Computed values

- bare Mo(110), ordered monolayer of the alcohol C12H26O (R-OH → RO* + ½ H2, R = dodecyl), 4.77 molecules per nm², 1 per cell: optB88-vdW on rev-vdW-DF2 geometries (remark: this kind of calculation missed its lab check; such changes were mostly too negative; noisy by about 0.05 eV) ΔΦ -2.12 eV
- amorphous ternary oxide containing indium and gallium in a mole ratio of 1 to 2, O atom (bonded to 3 Ga; 2.73 Å from the defect) at an O vacancy holding one H (charge +1; as H on metal; the missing O was bonded to 4 Ga; nearest metals Ga at 1.8 Å, Ga at 2.0 Å, Ga at 2.2 Å, Ga at 2.2 Å and Ga at 3.3 Å): r²SCAN (remark: not checked against measurements; a learned potential made the glass; without the cell's charged background, about 0.2 eV higher per unit of positive charge; with the core hole its sign may differ) O 1s BE shift (initial state only) vs. mean O BE of the defect-free film 0.27 eV, ΔE$_{B}$(O 1s, initial state) with respect to the same site in the defect-free cell 0.22 eV
- amorphous HfO$_{2}$ bearing 6.7 fluorine atoms per square nanometer, surface Hf atom (bonded to 5 O and F, and to Cl of the adsorbate; 3.2 Å below the adsorbate-free surface's top heavy atom) beside reacted MoO2Cl2 (split into ClMoO2 (on Hf and O) and Cl (on Hf)), areal coverage of 0.84 per square nanometer: HSE06 ΔSCF on r²SCAN+rVV10 geometries (remark: its lab check passed, but had no case like this; one small patch, and a learned potential made the glass; the surface is metastable, as it has a lower form; its calibration, in a metal, may not carry over; other products may be lower; less sure for a transition metal in a compound) E$_{B}$(Hf 4f7/2) (adsorbate-free surface E$_{vac}$ = 0, calibrated to one experimental line) 22.14 eV
- rearranged form of amorphous SiO2 with F, one impact of a neutral 35 eV Ar atom, 0° off-normal, 0 K slab, initial line of flight 0.56 Å from F (z = 1.4 Å) and 0.92 Å from Si (z = 2.3 Å), depth z positive into the slab from the outermost host atom: r²SCAN molecular dynamics (remark: the total energy wasn't well conserved; one trajectory, not a mean; a learned potential made the glass) instantaneous slab kinetic energy (t = 495.9 fs) 4.10 eV, instantaneous slab kinetic energy (t = 537.9 fs) 3.26 eV
- W [Im$\bar{3}$m, cubic], Hf substituting for W at the unstable stacking fault for 1/2[1$\bar{1}$1] slip on (110): RPBE on r²SCAN geometries (remark: not checked against measurements) segregation energy at the site closest to the fault plane (negative = bound) -0.200 eV
- Ta(NH$_{3}$)Cl$_{4}$* → TaCl$_{4}$* + NH$_{3}$* on the N-terminated ε-TaN(10$\bar{1}$1) surface: RPBE//rev-vdW-DF2 (remark: this method puts whole depositions too far uphill) reaction energy for separately adsorbed reactants and products -0.75 eV
- HfSi(210) surface reaction SiHN(CH$_{3}$)$_{2}$* → SiN(CH$_{3}$)$_{2}$* + H* (Si-terminated slab, cell edges b < c < a): r²SCAN+rVV10//rev-vdW-DF2 (remark: the same calculation in rev-vdW-DF2 missed its lab check) forward activation barrier from the adsorbed reactant 0.68 eV
- (111)-oriented bixbyite Y$_{2}$O$_{3}$ hydroxylated to 3.1 bridging OH per nm² and then covered with 4.1 adsorbed HF per nm², 1.94 nm² surface cell: r²SCAN+rVV10 (remark: from a provisional projection) average F-Y ICOHP for added F bonded to 4 Y (at least one of them more than 0.6 Å above the F) -2.32 eV, mean ICOBI bond order of F–Y bonds for an added F atom bound to 4 Y with at least one of them over 0.6 Å higher than itself 0.22
- reaction Rh(EtCp)(cod)(g) + 15 NH3(g) → Rh(s) + 15 HCN(g) + 51/2 H2(g), cod: 1,5-cyclooctadiene: ωB97M(2) with measured sublimation enthalpies (remark: the same calculation in ωB97M-V missed its lab check) ΔH(298 K) of reaction 27.19 eV
- stack of SiO2 on 3C-SiC(001), interface no. 1: HSE (remark: one small model of the interface; this method missed its lab check) valence band offset (VBM of 3C-SiC less that of amorphous SiO2) 2.13 eV, conduction band offset (CBM of amorphous SiO2 less that of 3C-SiC) 3.12 eV
- free pair of neutral aluminum and zirconium atoms, vs. E$_{cm}$, classical scattering on the repulsive part of V(r), lowest state found: scalar-relativistic MP2 (remark: not checked against measurements; less sure, as one determinant describes the pair poorly) transport cross-section σ$_{tr}$ at E = 100 eV 3.84 Å², transport cross-section σ$_{tr}$ at E = 300 eV 2.17 Å², transport cross-section σ$_{tr}$ at E = 1000 eV 1.04 Å², transport cross-section σ$_{tr}$ at E = 3000 eV 0.488 Å²
- −3.0% in-plane-strained GaN(10$\bar{1}$0) with no spectator adsorbates, reaction CH3* + H* → CH4(g) (recombinative desorption) at two bonded surface atoms (Ga-CH3 and N-H), 1.24 nm² surface cell: r²SCAN+rVV10 (remark: not checked against measurements) reaction energy including product desorption 1.74 eV, ΔE$_{rxn}$ (adsorbed products, before desorption) 1.47 eV, E$_{des}$ of the gaseous product 0.28 eV